Q: What does r2SCAN+U shifted to the HSE06 gap give for F6GaInV (space group No. 149)?
A: The onset of direct absorption at 1 per μm is 3.78 eV, the calculated onset above band gap is 0.59 eV, the onset of direct absorption at 10 per μm is 5.32 eV, the direct absorption at 589 nm is 0.00 per μm and the efficiency of an ideal solar cell 0.5 μm thick by direct absorption is 1.0 %.

Task: estimate the r2SCAN result for In9Y3Zn2 (space group No. 71).
Answer: mean Bader basin volume (Y) 18.8 Å³, mean Bader basin volume (Zn) 18.8 Å³ and mean Bader basin volume (In) 26.8 Å³

Q: What does r2SCAN give for Ni2Si2Y (space group No. 129)?
A: The width of hyperbolic range is 0.00 eV and the mean interband ε2 from 800 to 2500 nm is 26.

Q: What does r2SCAN+rVV10 give for IPo (space group No. 12)?
A: The electrons per atom (filled shells, Po 6p) is 3.7, the band centre from the valence band top (filled shells, Po 6p) is -2.92 eV, the electrons per atom (filled shells, I 5p) is 5.3 and the band centre from the valence band top (filled shells, I 5p) is -1.78 eV.

Task: estimate the r2SCAN result for AgAuYZn (space group No. 216).
Answer: volume 19 Å³/atom

Task: estimate the r2SCAN result for RhRuTa6 (space group No. 139).
Answer: mean Bader charge (Ta) 0.42 e, mean Bader charge (Ru) -1.25 e and mean Bader charge (Rh) -1.27 e

Task: estimate the r2SCAN+rVV10 shifted to the HSE06 gap result for C5H4O2N4 (space group P-1).
Answer: onset of direct absorption at 1 per μm 4.23 eV, calculated onset above band gap 0.03 eV, onset of direct absorption at 10 per μm 4.45 eV, direct absorption at 589 nm 0.00 per μm and efficiency of an ideal solar cell 0.5 μm thick by direct absorption 0.0 %

Task: estimate the r2SCAN+U result for Bi3CuO6 (space group No. 4).
Answer: largest spin moment within a sphere 0.58 μB and best other order less best altermagnet -0.1 meV per magnetic atom